CCCHC(O)CO* on Rh(100) by optB88-vdW//rev-vdW-DF2 (remark: the same calculation in rev-vdW-DF2 missed its lab check) → formation energy E<sub>f</sub> with respect to gaseous CH<sub>4</sub>, H<sub>2</sub>O and H<sub>2</sub> 6.40 eV